Simulation summary

- Fe3Pd3PtNi2 (space group Cm, no. 8): optB88-vdW (remark: doubtful: it includes the strain energy of another functional's geometry) enthalpy of mixing ΔH_mix from the C2/m end members Fe3Pt4Ni2 and Fe3Pd4Ni2 1.193 meV/atom